- SnGe4Si7 (#156), point defect Pb_Si (site 1 of 7), 1/28 substitution: LAK calculated maximum gap around the Fermi energy 0.295 eV, calculated occupied-unoccupied gap 0.295 eV
- CaPt6B2 (#191): PET-OMat-S (machine-learned potential) elastic stiffness constant C44 10.24 GPa, Poisson's ratio (Hill) 0.389
- VTaO4 (#119), point defect v_O (q = 0) (next to 1 Ta and 2 V), calculated in a cell of 30 atoms: r²SCAN average outward movement of the atoms coordinating the defect site 0.232 angstrom, largest displacement magnitude among host-lattice atoms 0.270 angstrom
- B2 LaTl, (110) facet, film thickness 13.9 Å: HSE06 mean density of states in a window of roughly ±0.2 eV centred on EF 0.609 states/eV per atom